DFT results

AlNiP (I4/mmm) by HSE06 (remark: doubtful: it includes the strain energy of another functional's geometry) -> formation energy from the elements -0.45 eV atom⁻¹
Ag4IrCu (I422, No. 97) by PBEsol -> formation energy from the elements 0.38 eV atom⁻¹
Pd6GeSi2 (P-6) by vdW-DF-C09 -> formation energy from the elements -0.66 eV atom⁻¹
CdHg2Se2Te (Imm2, No. 44) by PBEsol -> formation energy from the elements -0.28 eV atom⁻¹
MgHg2Zn2Te5 (R3m) by r²SCAN+D3(BJ)-ATM (remark: doubtful: it includes the strain energy of another functional's geometry) -> formation energy from the elements -0.47 eV atom⁻¹
Zr2CuPdAl2 (C2/m) by HSE06 -> formation energy from the elements -0.64 eV atom⁻¹
LaRuGe (P4/nmm, No. 129) by PET-OMat-S (machine-learned potential) -> formation energy from the elements -0.68 eV atom⁻¹
delta-Pd2Al3 (P-3m1) by AM05 -> formation energy from the elements -0.77 eV atom⁻¹
SnPb3S3Se (Pmmm, No. 47) by HSE06 -> formation energy from the elements -0.52 eV atom⁻¹
YbNi2Si2 (I4/mmm) by MACE-MPA-0 (machine-learned potential) -> formation energy from the elements -0.72 eV atom⁻¹
Ga2Se5 (I4/m) by PBEsol -> formation energy from the elements -0.39 eV atom⁻¹
In2AlAs2N (Imm2, No. 44) by PBEsol -> formation energy from the elements -0.15 eV atom⁻¹
BeZnTe2 (I-42d, No. 122) by PBEsol -> formation energy from the elements -0.37 eV atom⁻¹
Cu4SiGeSe6 (Cm, No. 8) by LDA (remark: doubtful: it includes the strain energy of another functional's geometry) -> formation energy from the elements -0.24 eV atom⁻¹
TaV2Ga (P4/mmm) by RPA@r²SCAN -> formation energy from the elements -0.20 eV atom⁻¹
CuZnAl4 (I4_1/amd, No. 141) by r²SCAN -> formation energy from the elements -0.10 eV atom⁻¹
Ca6HfSe7S (I4mm, No. 107) by MACE-MPA-0 (machine-learned potential) -> formation energy from the elements -1.92 eV atom⁻¹
NbRu2Cu (Fm-3m) by HSE06 -> formation energy from the elements -0.09 eV atom⁻¹
Sc4BiTe4 (C2/m, No. 12) by r²SCAN -> formation energy from the elements -1.32 eV atom⁻¹
Ti2ZrNi (P4/mmm, No. 123) by OFR2 -> formation energy from the elements -0.17 eV atom⁻¹
InGeTe3 (R-3, No. 148) by r²SCAN+D3(BJ) -> formation energy from the elements -0.27 eV atom⁻¹
MoPd (Pmma) by HSE06 (remark: doubtful: it includes the strain energy of another functional's geometry) -> formation energy from the elements 0.00 eV atom⁻¹
Sr2FeAgO6 (R-3, No. 148) by PBEsol -> formation energy from the elements -1.64 eV atom⁻¹
AlAsSiS (P3m1, No. 156) by PET-MAD-S 1.6+D3(BJ) (machine-learned potential) -> formation energy from the elements -0.59 eV atom⁻¹
ordered Lu2Se2.5S0.5 (Pm, No. 6) by PBEsol -> formation energy from the elements -1.80 eV atom⁻¹
In2AlGaSe6 (P1, No. 1) by rev-vdW-DF2 (remark: doubtful: it includes the strain energy of another functional's geometry) -> formation energy from the elements -0.59 eV atom⁻¹
Ba2MgSe3 (Immm, No. 71) by LAK -> formation energy from the elements -1.84 eV atom⁻¹
Sn8Si7C (R3m, No. 160) by PBEsol -> formation energy from the elements 0.31 eV atom⁻¹
La2GaSn2Ge (P-6m2, No. 187) by PBEsol -> formation energy from the elements -0.65 eV atom⁻¹
Li2ZnCl2Br2 (Cmmm) by PET-MAD-S 1.6 (machine-learned potential) -> formation energy from the elements -1.65 eV atom⁻¹
lanthanum aluminum germanide (LaAlGe) (P6/mmm, No. 191) by HSE06 (remark: doubtful: it includes the strain energy of another functional's geometry) -> formation energy from the elements -0.68 eV atom⁻¹
Sn3Ge2Si (P3m1, No. 156) by LDA -> formation energy from the elements 0.08 eV atom⁻¹